Computed values

At the ωB97M-V//r2SCAN+rVV10 level, W(NtBu)2(NMe2)2 adsorbed on dried amorphous SiO2, with strained, exposed Si and 1.4 free OH per nm² (intact molecule, surface coverage 0.34 nm^-2) (remark: the same calculation in r2SCAN+rVV10 missed its lab check; one small patch, and a learned potential made the glass; the surface is metastable, as it has a lower form) shows an adsorption energy (negative if bound) of -3.43 eV.
According to ωB97M-V//r2SCAN+rVV10, SiH2Cl2/Si(111):Cl, with each top-layer Si bonded to a single Cl (intact molecule, surface coverage 0.87 nm^-2) (remark: not checked against measurements) has an adsorption energy (negative if bound) of -0.28 eV.